r²SCAN+rVV10 predicts that Cr3GaC2 (P63/mmc) has a density of states N(E) averaged over approximately EF ± 0.4 eV of 0.453 states/eV per atom, a spin polarization near the Fermi level of 43.78 % and a largest single-site spin moment (m_max) of 1.860 μB. rev-vdW-DF2 predicts that the (100) surface of VRuAg2 (P4/nmm) (8.8 Å film) has a calculated bandgap energy of 0.00 eV. PBEsol+DMFT predicts that the (0001) surface of Ni2AgSn4 (R-3m) (8.8 Å film) has a max. long-lived d moment (PM state) of 0.074 μB, a largest instantaneous d-electron local moment of 0.964 μB and a mass enhancement m*/m of 1.152. DFT-LDA gives the Re_Mn defect (site 1 of 2) in RhMn3Ti4 (Pmmm) (site fraction 1/12) (remark: doubtful: it includes the strain energy of another functional's geometry) a substitutional energy of 0.10 eV. HSE06+D3 gives a two-dimensional (2D) nanosheet of Sn5Mg3O8 (Cmm2) (1-layer slab) an average nearest-neighbor distance of 2.046 Å, a thickness between the outermost atoms of 2.313 Å, an a-axis length of 10.84 Å and a b lattice parameter of 10.85 Å. r²SCAN predicts that the Vac_Mg⁰ defect in Mg2CaS3 (Immm) (30 atoms/cell) has an average displacement of first-nearest-neighbor atoms away from the defect site of 0.128 Å and a largest displacement of a host atom of 0.176 Å. r²SCAN predicts that the In_Y⁰ defect in In5CuY (P4/mmm) (28 atoms/cell) has a density of states N(E) averaged over approximately EF ± 0.4 eV of 0.402 states/eV per atom. WC gives the (10-10) surface of NaGeSb (P63mc) (13.9 Å film) (remark: doubtful: it includes the strain energy of another functional's geometry) a specific surface energy of 0.64 J/m^2. r²SCAN-L gives ScZn2 (P63/mmc) a density of states N(E) averaged over approximately EF ± 0.4 eV of 0.820 states/eV per atom. HSE12 predicts that W2Ir9Pt (P4/mmm) has a density of states N(E) averaged over approximately EF ± 0.4 eV of 0.381 states/eV per atom. QSGW predicts that Ca3PClIBr (Pmmm) has a calculated bandgap energy of 3.58 eV. HSE gives the H_i⁰ defect in Ba2GeNAs (P21/m) (relative to the pure elements, supercell of 40 atoms) (remark: doubtful: it includes the strain energy of another functional's geometry) an E_f of 0.17 eV. r²SCAN gives Fr3OI (P63/mmc) a heat of formation of -1.45 eV per atom. GGA-PBEsol gives the H_i⁰ defect in ZrHf3N2 (C2/m) (relative to the pure elements, supercell of 36 atoms) an E_f of -1.19 eV. GGA-PBEsol gives WC-type HfS a calculated bandgap energy of 0.00 eV. r²SCAN predicts that VO2(100) surface (I4/m) (film thickness 15.0 Å) has a work function of 5.98 eV. In experiments on VO2 (P21/c), the work function is 4.81 eV. r²SCAN predicts that HfCoFeSi2(100) surface (I-4m2) (film thickness 7.5 Å) has a work function of 4.64 eV. GGA-PBEsol gives Ag substituting for Pd in Ba2Pd6AuB (R-3m) (1 in 24) a density of states N(E) averaged over approximately EF ± 0.4 eV of 0.283 states/eV per atom. N12 gives NiCo2Ru (P4/mmm) a density of states N(E) averaged over approximately EF ± 0.4 eV of 1.471 states/eV per atom, a spin polarization near the Fermi level of -9.27 % and a largest single-site spin moment (m_max) of 1.373 μB. r²SCAN+SOC predicts that the Vac_Pd⁰ defect (site 1 of 2) in Pd6HfSc (P63/mmc) (relative to the pure elements, supercell of 32 atoms) (remark: doubtful: it includes the strain energy of another functional's geometry) has an E_f of 1.90 eV. r²SCAN+SOC gives RhSc3(010) surface (Pnma) (film thickness 12.6 Å) a work function of 2.98 eV. HSE predicts that PdScP(010) surface (Pnma) (film thickness 7.6 Å) has an ionisation energy of 4.30 eV. r²SCAN+D3(BJ) predicts that a sheet of ZrSnSe4 (P2/m) (1 layer) has an average nearest-neighbor distance of 2.690 Å, a thickness between the outermost atoms of 3.161 Å, an a-axis length of 3.793 Å and a b lattice parameter of 6.675 Å. Stillinger-Weber (force field) gives Hg2Zn6SeS7 (P1) (middle pair) an E(pair) − E(isolated defects) of 0.065 eV. GGA-PBEsol predicts that K2N2Cl(010) surface (C2/m) (film thickness 6.3 Å) has a specific surface energy of 0.23 J/m^2. GGA-PBEsol predicts that Co2MnGe (I4/mmm) has a polycrystalline shear wave velocity of 3.380 km/s and an elastic-constant Debye temperature TD of 501.1 K. vdW-DF-C09 gives laurionite-type HPbOI(010) surface (film thickness 6.3 Å) a CBM depth below vacuum of 2.58 eV. SevenNet-0 (machine-learned potential) gives the Sb_Se defect (3-fold site) in rhombohedral Bi2Se3 (site fraction 1/21) (remark: doubtful: it includes the strain energy of another functional's geometry) a substitutional energy of 1.04 eV. GGA-PBEsol gives the Vac_O⁰ defect (site 6 of 6) in SmCa4B3O10 (Cm) (36 atoms/cell) a total spin magnetic moment of the cell of 10 μB and a largest single-site spin moment (m_max) of 5.037 μB. HISS+SOC predicts that a (010) thin film of Li2KSb (approximately 14 Å thick, indexed in the ordered unit cell, with Ag on the outermost Li sites) has a calculated bandgap energy of 1.71 eV. GGA-PBEsol predicts that the Bi_V defect (site 1 of 9) in V9Te8 (P1) (site fraction 1/18) has a substitutional energy of 2.86 eV. HSE gives the Vac_Co⁰ defect (6-fold site) in NiCo5S8 (I-4m2) (28 atoms/cell) a density of states N(E) averaged over approximately EF ± 0.4 eV of 0.281 states/eV per atom.